DFT results

r2SCAN run on In2Au3Ag3 in Pmmm finished: ħω_p (intraband, unscreened) = 7.85 eV, smallest eigenvalue of the unscreened plasma frequency tensor = 7.69 eV, −ε1/ε2 at 633 nm = 1.7, total solar absorptance of an opaque surface = 18 %, daylight transmission at 10 nm thickness = 31 %, width of the hyperbolic region = 0.00 eV
r²SCAN+U run on VCs2H4F10 in P21/c finished: μ_V = 0.77 Bohr magnetons
r²SCAN+rVV10 run on PbSe6Br2 in C2/m finished: dNN(Se–Se) = 2.37 Å, first-neighbor distance r(Pb–Br) = 3.00 Å
r2SCAN run on YPd9In2 in P4/mmm finished: reflectance at a wavelength of 450 nm = 57 %, reflectance at a wavelength of 550 nm = 60 %, reflectance at a wavelength of 633 nm = 56 %, reflectance at a wavelength of 650 nm = 56 %